First-principles data

alpha-Al2O3 [R-3c], C on O's site next to interstitial Cu, charge 0, C1 symmetry / DFT (r2SCAN) / average distance between the defect C atom and 3 neighboring Al atoms 1.920 Å / total spin magnetic moment 1 μB